First-principles data

ZrCp2Cl2 adsorbed on Si-terminated ZrSi2(021) (axes c < a < b) | rev-vdW-DF2 | ΔZPE of adsorption: 0.01 eV | adsorbate net charge from Bader charge analysis: -0.26 e | adsorption-induced work function change at a coverage of one adsorbate per 1.53 nm²: -0.98 eV | highest adsorbate normal-mode frequency (harmonic approximation): 3159 cm^-1
C₂H₄ on Rh(100) | rev-vdW-DF2 | ΔZPE of adsorption: 0.02 eV | adsorbate net charge from Bader charge analysis: -0.09 e | adsorption-induced work function change at a coverage of one adsorbate per 1.16 nm²: -0.34 eV | highest adsorbate normal-mode frequency (harmonic approximation): 3031 cm^-1
CH₃CH₂CHCH₂ on Ir(100) | rev-vdW-DF2 | ΔZPE of adsorption: -0.02 eV | adsorbate net charge from Bader charge analysis: -0.06 e | adsorption-induced work function change at a coverage of one adsorbate per 1.19 nm²: -0.64 eV | highest adsorbate normal-mode frequency (harmonic approximation): 3015 cm^-1
Co/Si-terminated CoSi₂(110) with adsorbed SiF₃CH₃ | rev-vdW-DF2 | ΔZPE of adsorption: 0.01 eV | adsorbate net charge from Bader charge analysis: -0.06 e | adsorption-induced work function change at a coverage of one adsorbate per 1.21 nm²: -0.02 eV | highest adsorbate normal-mode frequency (harmonic approximation): 3037 cm^-1